[rev-vdW-DF2] amorphous SiO2 surface carrying 4.1 × 10¹⁴ OH/cm², band of the O-H stretch of hydrogen-bonded OH bonded to Si (the 2nd highest in wavenumber of 3 such; one mode per cell) at the reacting site before the step O-H* + SiMe3Cl → O-SiMe3* + HCl, simulation cell of 1.5 nm² (remark: one small patch, and a learned potential made the glass): mean length of the stretching bonds = 0.985 Å
[rev-vdW-DF2] β-Si3N4(0001) with 6.0 NH2 and 6.0 NH per nm², band of the antisymmetric N-H stretch of hydrogen-bonded NH2 bonded to Si (one mode per cell) at the reacting site after the step N-H* + HfCp(NMe2)3 → N-Hf(C5H5)(NMe2)2* + HNMe2, 1.5 nm² cell (remark: the product may have lower forms): mean length of the stretching bonds = 1.022 Å
[r2SCAN+rVV10] hydroxylated (-111) surface of monoclinic HfO2 with 2.3 terminal OH/nm² and 2.3 bridging OH/nm², band of the symmetric C-O stretch of O bonded to C and Hf (mixed with the C-C stretch of C bonded to C and two O; skeletal bend at C bonded to C and two O; one mode per cell) at the reacting site after the step OH* + CF3COOH → O2CCF3* + H2O, simulation cell of 1.3 nm² (remark: the product may have lower forms): mean length of the stretching bonds = 1.259 Å, Cartesian force constant between the bond's two atoms (along the bond) = 45.4 eV/Å², share of the named motion in the band = 43 %
[PBEsol] otherwise H-terminated Si(110), band of the Si-H stretch of SiH3 bonded to Ge (one mode per cell) at the reacting site before the step SiH3* → SiH* + H2(g) (at two bonded surface atoms (Ge-SiH3 and Ge-H)), simulation cell of 1.3 nm²: mean length of the stretching bonds = 1.495 Å
[r2SCAN+rVV10] hydroxylated α-Al2O3(0001), with 15.3 bridging OH per nm², band of the O-H stretch of hydrogen-bonded OH bonded to two Al (one mode per cell) at the reacting site after the step O-H* + SiMe2(NMe2)2 → O-SiMe2(NMe2)* + HNMe2, 1.4 nm² cell (remark: the product may have lower forms): mean length of the stretching bonds = 0.990 Å, Cartesian force constant between the bond's two atoms (along the bond) = 34.5 eV/Å², hydrogen-bond length from H to N = 1.68 Å
[r2SCAN+rVV10] hydroxylated (-111)-oriented monoclinic ZrO2 surface with 4.5 × 10¹⁴ bridging OH/cm², band of the O-H stretch of OH bonded to two Zr (the higher in wavenumber of 2 such; one mode per cell) at the reacting site after the step O-H* + MoO2Cl2 → O-MoO2Cl* + HCl, simulation cell of 1.3 nm² (remark: the product may have lower forms): mean length of the stretching bonds = 0.960 Å, Cartesian force constant between the bond's two atoms (along the bond) = 50.4 eV/Å²
[rev-vdW-DF2] 4H-SiC(0001) with one Si–OH bond at every outermost Si atom, band of the Si-O stretch of OH bonded to Si (mixed with the motion of the slab's own bonds; the higher in wavenumber of 2 such; one mode per cell), simulation cell of 1.0 nm² (remark: an idealized termination): mean length of the stretching bonds = 1.670 Å
[PBEsol] bare (0001)-oriented Ru, band of the Mo-Cl stretch of Cl bonded to Mo (one mode per cell) at the reacting site after the step MoO2Cl2 → MoOCl2* + O*, simulation cell of 1.0 nm² (remark: the product may have lower forms): mean length of the stretching bonds = 2.264 Å
[r2SCAN+rVV10] otherwise H-terminated Ge(110), band of the Ge-H stretch of GeH bonded to three Ge (2 modes per cell) at the reacting site after the step GeH4(g) → GeH3* + H* (at two bonded surface atoms (bare Ge and bare Ge)), simulation cell of 1.4 nm² (remark: the product may have lower forms): mean length of the stretching bonds = 1.545 Å, Cartesian force constant between the bond's two atoms (along the bond) = 14.7 eV/Å²